Calculated properties

With DFT-r2SCAN, we obtain for Ba4Ag2Zn (I4/mmm) a Ba 5d PDOS at E_F (states/eV/Ba atom) of 1.29, an Ag 4d PDOS at E_F (states/eV/Ag atom) of 0.037 and a Zn 3d PDOS at E_F (states/eV/Zn atom) of 0.007. With DFT-r2SCAN, we obtain for InZn5Ca6 (Cmmm, No. 65) a λ_dip (reflectance) of 630 nm and a reflectivity at the dip wavelength of 47 %. Calculations on UHTe2 (R3m) with r2SCAN+rVV10 yield a mean atomic volume of 24.6 Å³ per atom. Calculations on V2Se3 (P-1) with DFT-r2SCAN yield a log-log slope of magnetic moment versus volume of 0.33 and a bulk modulus B of 65.0 GPa. Calculations on NbNiO4 (I41md, No. 109) with r2SCAN+U yield an average electron effective mass of 5.90 m₀. Calculations on ReMgAcO6 (P312, No. 149) with DFT-r2SCAN yield an electron density-of-states effective mass of 1.3 m₀, an effective DOS N_c (T = 300 K) of 3.5e+19 cm^-3, an energy distance from the lowest conduction band to the next of 0.40 eV, an effective mass of holes of 3.1 m₀, a valence-band density-of-states effective mass of 8.4 m₀ and a VB effective density of states at 300 K of 6.1e+20 cm^-3. With DFT-r2SCAN, we obtain for AuBiO2 (C2/m, No. 12) an electron density-of-states effective mass of 0.34 m₀, an effective DOS N_c (T = 300 K) of 5e+18 cm^-3, an energy distance from the lowest conduction band to the next of 1.34 eV, an effective mass of holes of 2.0 m₀, a valence-band density-of-states effective mass of 7.4 m₀ and a VB effective density of states at 300 K of 5e+20 cm^-3. Calculations on Pd3PtSi4 (Pm) with DFT-r2SCAN yield an interband contribution to ε_2 at 0.5 eV of 33, an interband contribution to ε_2 at 0.75 eV of 19, an interband contribution to ε_2 at 1 eV of 15, an interband contribution to ε_2 at 1.25 eV of 13, an interband contribution to ε_2 at 1.5 eV of 13 and an interband contribution to ε_2 at 2 eV of 15.